Task: estimate the r2SCAN+rVV10 result for PbCN2 [P63/mmc].
Answer: theoretical energy gap 0.69 eV

Task: estimate the GGA-PBEsol result for InGaMgSe<sub>4</sub> [R3m] (remark: doubtful: the gap is so narrow that the bands may be crossed or inverted).
Answer: theoretical energy gap 0.12 eV